DFT results

Formula; Case; Functional; Remark; Result
wet chemical oxidation of the Si-Si bond of SiH2(OH)-SiH2SiH3 (Si cluster model) with aqueous H2O2; 3 further explicit waters, etchant at 1 mol/L, multistep oxidation; LC-ωPBE-D3(BJ)/SMD//B3LYP-D4; this method missed its lab check; "ΔG‡ at 25 °C (maximum rise in G from the reactants or any prior minimum) 127.9 kJ/mol; log10 of the pseudo-first-order Eyring rate constant per bond in s⁻¹ at 25 °C and 1 mol/L etchant -9.6"
reaction Ru(cymene)(chd)(g) + 7 HCOOH(g) → Ru(s) + 14 CO(g) + 9 CH4(g); chd: 1,3-cyclohexadiene, cymene: p-cymene; CCSD(T) with measured sublimation enthalpies; -; enthalpy of reaction at 298 K 2.74 eV